When V(As)[0] (site 2 of 5) in Al₆As₅Sb in Pm, No. 6 (24-site supercell) is calculated with r2SCAN+D3(BJ) (remark: doubtful), the total spin magnetic moment of the cell is 0.096 Bohr magnetons and the largest atomic spin magnetic moment is 0.011 Bohr magnetons.